First-principles data

C₁₀H₁₀O₂S₂ (#15), (010) in-plane biaxial strain of +1.5% / DD-r²SCANH / calculated band gap: 6.38 eV
C₂₃H₆F₁₀O₂S₂ (#2), under 1 GPa / optB86b-vdW / calculated band gap: 1.25 eV
Hf₄S (#221) / hybrid DFT (HSE06) / calculated band gap: 0.00 eV
Ti₃STe₅ (#156), under biaxial strain of +3% in the (0001) plane, other dimensions fixed / rev-vdW-DF2 / calculated band gap: 0.00 eV
Sc₃Zn₄Si₄ (#71) / DFT (PBEsol) / calculated band gap: 0.00 eV
RbPH (#1), at the lattice parameters of CsPH / hybrid DFT (HSE06) / calculated band gap: 2.56 eV
C2H6Se2 (P212121) / HSE06+D3(BJ) / calculated band gap: 4.50 eV
Ti₂Re₂S₇Te (#6) / HISS / calculated band gap: 0.00 eV
V2CSb (P63/mmc), +4.5% biaxial strain in the (0001) plane / hybrid DFT (HSE06) / calculated band gap: 0.00 eV
RbKPb₂Bi₂ (#156) / M06-SX / calculated band gap: 0.28 eV
C₁₂H₁₄Cl₂N₂O₈ (#2) / HSE06+D3 / calculated band gap: 4.75 eV
C₁₂H₁₄N₄O₆Zn (#2) / GW (G₀W₀@HSE06) / calculated band gap: 5.81 eV
InAl₃Sb₂As₂ (#160), (0001) in-plane biaxial strain of -2.25% / r²SCANh / calculated band gap: 0.59 eV
copper (Cu) (#166) / AM05 / calculated band gap: 0.00 eV; vs observed: Cu (Fm-3m): band gap 0 eV (a metal, no gap)
BiInTe₃ (#160), at the lattice parameters of BiAsTe₃ / HISS+SOC / calculated band gap: 0.00 eV
W₂RuPt (#123) / hybrid DFT (HSE06) / calculated band gap: 0.00 eV